Calculations on Ga2InN7Sc2Y2 in Imm2 with r²SCAN (remark: doubtful: the cell and its end members may not have kept one structure) yield an Y2Sc2In3N7–Y2Sc2Ga3N7 mixing energy (Imm2 endmembers as reference) of 2.650 meV per atom. Calculations on Y2Sc2In2GaN7 in Imm2 with GGA-PBEsol (remark: doubtful: the cell and its end members may not have kept one structure) yield an Y2Sc2In3N7–Y2Sc2Ga3N7 mixing energy (Imm2 endmembers as reference) of 18.90 meV per atom.